Within hybrid DFT (HSE06), CuCr4Se8 (F-43m) is found to have a calculated band gap of 0.00 eV.

Within hybrid DFT (HSE06), Ce(TeO3)2 (P21/c) is found to have a calculated band gap of 2.74 eV.

dolomite-type MgSn(BO3)2 was studied in hybrid DFT (HSE06), where its calculated band gap equals 5.84 eV.

FeNi (Pnma) was studied in hybrid DFT (HSE06), where its calculated band gap equals 0.00 eV.

V3(P2S6)2 (C2) was studied in hybrid DFT (HSE06), where its calculated band gap equals 0.83 eV.

Within DFT (r2SCAN), La3CuSn3 (C2/m) is found to have a calculated band gap of 0.00 eV.

Ca2AsP (P-6m2) was studied in hybrid DFT (HSE06), where its calculated band gap equals 0.58 eV.

Within hybrid DFT (HSE06), NaLi2AsO4 (Pmn21) is found to have a calculated band gap of 6.16 eV.